DFT results

compound & case & method & remark & result \\
\hline
the reaction Rh(acac)(cod)* + O* → Rh(cyclo[CCH2CH2CHCHCH2CH2CH])(acac)* + OH* on Rh(211) precovered with 7.9 O per nm² & 1.78 nm² cell, acac: acetylacetonate, cod: 1,5-cyclooctadiene & harmonic transition-state theory on r2SCAN+rVV10//rev-vdW-DF2 & the same calculation in rev-vdW-DF2 missed its lab check on clean surfaces' barriers; the surface itself rearranges; the layer rearranges into a higher form than its reference, and a lower one may exist; the barrier may be too high, as the path starts above the reactants' lowest state; the slab's lower magnetic state isn't used; may be too fast, as any rise to the separated fragments isn't counted & log10 of the forward rate constant in s⁻¹ (200 °C, per site at unit coverages) -7.3; log10 of the forward rate constant in s⁻¹ (300 °C, per site at unit coverages) -3.7; log10 of the forward rate constant in s⁻¹ (400 °C, per site at unit coverages) -1.2 \\
surface reaction Mo(PF$_{3}$)$_{6}$* → Mo(PF$_{3}$)$_{5}$* + PF$_{3}$* over Si-terminated tetragonal MoSi$_{2}$(112) pre-covered by 1.2 adsorbed N(CH$_{3}$)$_{2}$ per square nanometre & in-plane cell area 1.65 nm² & harmonic transition-state theory on RPBE//rev-vdW-DF2 & may be too fast, as any rise to the separated fragments isn't counted; the reactant is unbound in this method, so this means little & log10 of the forward rate constant in s⁻¹ (200 °C) -2.7; log10 of the forward rate constant in s⁻¹ (300 °C) 0.1; log10 of the forward rate constant in s⁻¹ (400 °C) 2.0 \\